Simulation summary

When tetragonal calcium palladium phosphide (CaPd2P2) [P4/mmm, #123] is calculated with PET-OMat-S (machine-learned potential), the Voigt–Reuss–Hill shear modulus is 36.33 GPa, the isotropic Young's modulus in the Voigt–Reuss–Hill (VRH) scheme is 97.23 GPa, the elastic constant C11 is 153.9 GPa, the elastic constant C12 is 57.92 GPa, the elastic constant C13 is 66.64 GPa and the elastic constant C33 is 227.1 GPa.
When tetragonal Ta-Ti-Al compound TaTi4Al5 [P4/mmm, #123] is calculated with SevenNet-0 (machine-learned potential), the Voigt–Reuss–Hill shear modulus is 27.42 GPa, the isotropic Young's modulus in the Voigt–Reuss–Hill (VRH) scheme is 76.77 GPa, the elastic constant C11 is 152.3 GPa, the elastic constant C12 is 111.5 GPa, the elastic constant C13 is 116.3 GPa and the elastic constant C33 is 158.9 GPa.
We ran PET-OMat-S+D3(BJ) (machine-learned potential) on Al2PbBr6 [R3] and found that its Voigt–Reuss–Hill shear modulus is 4.13 GPa, its isotropic Young's modulus in the Voigt–Reuss–Hill (VRH) scheme is 10.76 GPa, its elastic constant C11 is 20.55 GPa, its elastic constant C12 is 6.17 GPa, its elastic constant C13 is 3.16 GPa and its elastic constant C33 is 17.03 GPa.
When Y3AgAl3Si2 [P-62m] is calculated with DFT (PBEsol), the Voigt–Reuss–Hill shear modulus is 57.16 GPa, the isotropic Young's modulus in the Voigt–Reuss–Hill (VRH) scheme is 142.2 GPa, the elastic constant C11 is 146.4 GPa, the elastic constant C12 is 62.95 GPa, the elastic constant C13 is 60.91 GPa and the elastic constant C33 is 171.4 GPa.
We ran PET-OMat-S (machine-learned potential) on monoclinic ordered HfTa0.5Nb0.5Si0.75Ge0.25 [C2, #5] and found that its Voigt–Reuss–Hill shear modulus is 72.27 GPa, its isotropic Young's modulus in the Voigt–Reuss–Hill (VRH) scheme is 188.0 GPa, its max. Γ phonon freq. (computed cell) is 353.1 1/cm, its ΔE_mix vs. Immm Hf2TaNbGe2 and Immm Hf2TaNbSi2 is 1.195 meV/atom, its Hill-averaged Poisson ratio is 0.301 and its vL (polycrystal) is 4.835 km/s.
We ran PET-OMat-S (machine-learned potential) on hexagonal cobalt chromium nitride (CoCrN2) [P6_3mc, #186] and found that its Voigt–Reuss–Hill shear modulus is 130.5 GPa, its isotropic Young's modulus in the Voigt–Reuss–Hill (VRH) scheme is 339.2 GPa, its elastic constant C11 is 485.6 GPa, its elastic constant C12 is 155.6 GPa, its elastic constant C13 is 137.8 GPa and its elastic constant C33 is 743.6 GPa.
When monoclinic CoIrSb2Te2 [P2_1, #4] is calculated with DFT (PBEsol), the Voigt–Reuss–Hill shear modulus is 80.72 GPa, the isotropic Young's modulus in the Voigt–Reuss–Hill (VRH) scheme is 198.7 GPa, the max. Γ phonon freq. (computed cell) is 252.7 1/cm, the ΔE_mix vs. P213 IrSbTe and P213 CoSbTe is 10.09 meV/atom, the Hill-averaged Poisson ratio is 0.231 and the vL (polycrystal) is 4.805 km/s.
We ran DFT (PBEsol) on cubic BaSrScAsO6 [F-43m, #216] and found that its Voigt–Reuss–Hill shear modulus is 105.5 GPa, its isotropic Young's modulus in the Voigt–Reuss–Hill (VRH) scheme is 260.5 GPa, its elastic constant C11 is 295.4 GPa, its elastic constant C12 is 97.27 GPa and its elastic constant C44 is 110.0 GPa.
When trigonal In3NPSb [P3m1, #156] is calculated with PET-MAD-S 1.6 (machine-learned potential), the Voigt–Reuss–Hill shear modulus is 22.34 GPa, the isotropic Young's modulus in the Voigt–Reuss–Hill (VRH) scheme is 59.95 GPa, the elastic constant C11 is 88.26 GPa, the elastic constant C12 is 47.08 GPa, the elastic constant C13 is 43.55 GPa and the elastic constant C33 is 129.5 GPa.
When Mg2NaInSe4 [Cm] is calculated with PET-MAD-S 1.6 (machine-learned potential), the Voigt–Reuss–Hill shear modulus is 12.00 GPa, the isotropic Young's modulus in the Voigt–Reuss–Hill (VRH) scheme is 32.41 GPa, the Hill-averaged Poisson ratio is 0.351, the vL (polycrystal) is 3.750 km/s, the polycrystalline transverse sound velocity is 1.798 km/s and the Debye temperature from elastic wave velocities is 198.0 K.
When orthorhombic TiNbCSi [Pmm2, #25] is calculated with PET-MAD-S 1.6 (machine-learned potential), the Voigt–Reuss–Hill shear modulus is 46.51 GPa, the isotropic Young's modulus in the Voigt–Reuss–Hill (VRH) scheme is 127.4 GPa, the Hill-averaged Poisson ratio is 0.369, the vL (polycrystal) is 6.452 km/s, the polycrystalline transverse sound velocity is 2.936 km/s and the Debye temperature from elastic wave velocities is 409.7 K.
When monoclinic indium gallium aluminum arsenide (InGaAlAs3) [Cc, #9] is calculated with DFT (PBEsol), the Voigt–Reuss–Hill shear modulus is 35.63 GPa, the isotropic Young's modulus in the Voigt–Reuss–Hill (VRH) scheme is 90.46 GPa, the Hill-averaged Poisson ratio is 0.270, the empirical-model Hv is 5.380 GPa and the vL (polycrystal) is 4.776 km/s.
When Cs2CaMgSb2 [P-4m2] is calculated with PET-MAD-S 1.6 (machine-learned potential), the Voigt–Reuss–Hill shear modulus is 11.87 GPa, the isotropic Young's modulus in the Voigt–Reuss–Hill (VRH) scheme is 29.42 GPa, the elastic constant C11 is 40.06 GPa, the elastic constant C12 is 6.42 GPa, the elastic constant C13 is 12.20 GPa and the elastic constant C33 is 28.14 GPa.
When trigonal Zn2SeCl2 [P-3m1, #164] is calculated with PBEsol+D3, the Voigt–Reuss–Hill shear modulus is 21.57 GPa, the isotropic Young's modulus in the Voigt–Reuss–Hill (VRH) scheme is 54.84 GPa, the elastic constant C11 is 109.9 GPa, the elastic constant C12 is 38.23 GPa and the elastic constant C13 is 16.41 GPa.
When tetragonal ruthenium zinc phosphide (Ru2ZnP) [P4/mmm, #123] is calculated with PET-MAD-S 1.6 (machine-learned potential), the Voigt–Reuss–Hill shear modulus is 105.9 GPa, the isotropic Young's modulus in the Voigt–Reuss–Hill (VRH) scheme is 271.0 GPa, the elastic constant C11 is 409.3 GPa, the elastic constant C12 is 136.7 GPa, the elastic constant C13 is 106.3 GPa and the elastic constant C33 is 336.6 GPa.
When monoclinic scandium indium nitride (Sc2InN3) [P2/m, #10] is calculated with DFT (PBEsol), the Voigt–Reuss–Hill shear modulus is 130.9 GPa, the isotropic Young's modulus in the Voigt–Reuss–Hill (VRH) scheme is 322.6 GPa, the Hill-averaged Poisson ratio is 0.232, the vL (polycrystal) is 8.012 km/s and the polycrystalline transverse sound velocity is 4.731 km/s.